{"formula": "AgCa6Pt5", "sg": "#65", "xc": "HISS", "density of electronic states g(E) within roughly 0.4 eV on either side of the Fermi level [states/eV per atom]": 0.191}